{"formula": "a 6-atom Au cluster on a free monolayer of MoS2, with one top S in 16 missing", "case": "unreacted with the surface", "xc": "rev-vdW-DF2", "remark": "the same calculation in r2SCAN+rVV10 missed its lab check; only one of the forms has an atom in the vacancy; the flat form isn't level", "energy of the heaped or upright form less the flat-lying form [eV]": -1.20}
{"formula": "Ru_5 on α-Al₂O₃(0001) with 15.3 μ-OH per nm² (hydroxylated surface)", "case": "prior to any reaction with the substrate", "xc": "rev-vdW-DF2", "remark": "the same calculation in r2SCAN+rVV10 missed its lab check; the flat form isn't level", "energy of the heaped or upright form less the flat-lying form [eV]": -0.94}
{"formula": "supported Al_3 cluster on bare TiN(100)", "case": "prior to any reaction with the substrate", "xc": "r2SCAN+rVV10", "remark": "this method missed its lab check", "energy of the heaped or upright form less the flat-lying form [eV]": 1.17}
{"formula": "In_4 on α-cristobalite SiO₂(101) with 4.9 F/nm²", "case": "prior to any reaction with the substrate", "xc": "HSE06+D3(BJ)//r2SCAN+rVV10", "remark": "the same calculation in r2SCAN+rVV10 missed its lab check", "energy of the heaped or upright form less the flat-lying form [eV]": 0.16}